Compound & System & Functional & Remark & Initial-state O 1s binding-energy shift (relative to its element's mean in the defect-free film) [eV] & Initial-state O 1s binding-energy shift (relative to the same atom without the defect) [eV] \\
\hline
a-InGaZnO (In:Ga:Zn = 1:2:1) & O atom (bonded to 1 In and 2 Ga; 3.50 Å from the defect) at an O vacancy holding one H (charge +1; as H on metal; the missing O was bonded to 1 Ga and 3 Zn; nearest metals Zn at 1.7 Å, Zn at 1.9 Å, Zn at 2.1 Å, Ga at 2.7 Å and In at 3.5 Å) & r²SCAN & not checked against measurements; a learned potential made the glass; without the cell's charged background, about 0.2 eV higher per unit of positive charge; with the core hole its sign may differ & -0.72 & 0.12 \\